triclinic FeSc₂ (space group P1̄), (111̄) surface; DFT (r2SCAN); workfunction: 2.56 eV
orthorhombic TiPb₂O₆ (space group Pbcn); r2SCAN+rVV10; theoretical density: 8.39 g/cc; energy relative to competing phases: 2 meV atom⁻¹; E_coh per atom: 4.95 eV per atom
triclinic Al₈Fe₄La (space group P1); DFT (r2SCAN); theoretical density: 4.79 g/cc; energy relative to competing phases: 30 meV atom⁻¹; E_coh per atom: 4.25 eV per atom; density of states at the Fermi energy: 0.42 per eV per atom
Hf3SbAs2 (space group P63/mmc); DFT (r2SCAN); volume: 21.0 Å³ per atom
monoclinic TiRbTe₂ (space group C2/c); PBEsol+DMFT at 600 K with a fixed double counting, paramagnetic; charge gap of the paramagnetic DMFT solution: 0.0 eV; largest unscreened (instantaneous) local moment along one axis within DMFT: 1.69 μB; largest long-lived local moment along one axis in paramagnetic DMFT: 0.81 μB
hexagonal PdNi₂Co₁₅ (space group P6̄2m); DFT (r2SCAN); B_0: 221 GPa
orthorhombic Fe₄Mn (space group Fmmm); r2SCAN with spin-orbit coupling in second variation; μ_orb of the most magnetic atom (r2SCAN): 0.000 μB
monoclinic ordered Bi₂Te₀.₅S₂.₅ (space group C2/m); r2SCAN+rVV10; volume: 29.6 Å³ per atom